We ran r²SCAN+rVV10 on P6/mmm ThNi2(10-10) on Fm-3m HfC(100) and found that its separation work is 3.55 J m-2, its shortest interatomic distance across the interface is 1.86 Å and its contact potential across the interface is 0.13 eV.
When a film of orthorhombic Pd7Se4(010) on trigonal BaMg2P2(10-11) is calculated with r²SCAN+rVV10 (remark: this method failed a lab check: work of separation), the separation work is 1.81 J m-2.
We ran r²SCAN+rVV10 on a film of orthorhombic NiGe(101) on tetragonal NbP(103) and found that its separation work is 2.98 J m-2, its shortest interatomic distance across the interface is 2.16 Å and its contact potential across the interface is -0.26 eV.
When Fm-3m Na2Te(110) on P4mm BaTiO3(110) is calculated with r²SCAN+rVV10, the separation work is 0.94 J m-2, the shortest interatomic distance across the interface is 2.18 Å and the interfacial dipole shift is 0.06 eV.
When a film of rhombohedral PdCoO2(01-12) on monoclinic As2Se3(010) is calculated with r²SCAN+rVV10 (remark: this method failed a lab check: work of separation), the separation work is 0.69 J m-2.
We ran r²SCAN+rVV10 on a film of tetragonal TiAlN2(001) [rock salt (100)] on α2-Ti3Al(0001) and found that its separation work is 3.26 J m-2, its shortest interatomic distance across the interface is 2.17 Å and its contact potential across the interface is -2.70 eV.
We ran r²SCAN+rVV10 on a film of trigonal Ni2In3(0001) on rhombohedral Sb2Te3(0001) (remark: this method failed a lab check: work of separation) and found that its separation work is 0.50 J m-2.
We ran r²SCAN+rVV10 on a film of cubic GaN(110) on half-Heusler YNiSb(110) and found that its separation work is 1.98 J m-2, its shortest interatomic distance across the interface is 2.06 Å and its interfacial dipole shift is 0.86 eV.
We ran r²SCAN+rVV10 on a film of A15 Cr3Si(111) on tetragonal MoO2(101) and found that its separation work is 3.74 J m-2 and its shortest interatomic distance across the interface is 1.74 Å.
We ran r²SCAN+rVV10 on NiAl(110) on N-ended Ta2N(0001) (ε-Fe2N structure) and found that its ideal work of separation (W_sep) is 2.24 J m-2, its min(W_sep, 2γ_metal) is 2.24 J m-2, its Young–Dupré contact angle is 83 deg and its vertical distance across the interface is 1.38 Å.
We ran r²SCAN+rVV10 on the rock salt-structured KBr(001)/Ca(111) interface (remark: this method failed a lab check: a work of adhesion's change between two substrates) and found that its ideal work of separation (W_sep) is 0.24 J m-2, its min(W_sep, 2γ_metal) is 0.24 J m-2 and its Young–Dupré contact angle is 125 deg.
We ran r²SCAN+rVV10 on P212121 BaSiO3(001) on F-43m GaP(100) and found that its separation work is 0.91 J m-2, its shortest interatomic distance across the interface is 1.92 Å and its interfacial dipole shift is -2.41 eV.